At the DFT-r2SCAN level, the point defect V_S[0] (site 6 of 6) in Cd4Hg3S6Se (space group R3m) (42-atom supercell) shows an average outward displacement of the defect's nearest neighbors of -0.259 Å and a maximum atomic displacement in the host lattice of 1.362 Å.